Computed values

r2SCAN run on Co1 Gd3 (space group #62) finished: E_f = -0.01 eV/atom
HSE06 run on Bi1 Fe1 Ir1 O6 (space group #163) finished: calculated VBM–CBM gap = 0.00 eV
r2SCAN run on Ba2 Ga2 Mg3 (space group #12) finished: L* (CIELAB colour) = 78, a* value = -3, b* (CIELAB color) = 1, chroma in the CIE L*a*b* colour space = 3
r2SCAN+rVV10 run on Na1 Pa1 S3 (space group #148) finished: per-atom electron population of the occupied Pa(6d) states = 2.7, per-atom electron population of the occupied Pa(5f) states = 1.6, DOS-weighted average of E − E_VBM over occupied Pa 5f states = -0.72 eV, per-atom electron population of the occupied S(3p) states = 4.5, DOS-weighted average of E − E_VBM over occupied S 3p states = -1.22 eV
r2SCAN+rVV10 run on Cs2 Cu4 La4 S9 (space group #12) finished: m_e* = 0.90 m₀
r2SCAN run on V2CoIrGe2 (space group Pm) finished: shortest V–Co bond length = 2.33 Å, shortest Co–Ge bond length = 2.34 Å, shortest V–Ir bond length = 2.46 Å
r2SCAN run on V2RhIr (space group Amm2) finished: reflectance (λ = 450 nm) = 62 %, reflectance (λ = 550 nm) = 62 %, reflectance (λ = 633 nm) = 62 %, reflectance (λ = 650 nm) = 62 %
r2SCAN run on Cu1 Hf1 Pt2 (space group #123) finished: DOS at E_F with SOC = 0.23 per eV per atom, E_coh with spin-orbit coupling = 5.92 eV/atom